DFT results

optB88-vdW predicts that the Y3C(11-20) surface (R-3m, No. 166) (film 5.3 angstroms in thickness) has a calculated band gap Eg of 0.00 eV.
r²SCAN predicts that the Pb4MgS2Se3(11-20) surface (R3m, No. 160) (film 8.3 angstroms in thickness) (remark: doubtful: the cells may differ in a second way, such as a distortion that only some of them made, so their differences needn't come from the stated change) has an IP of 4.99 eV.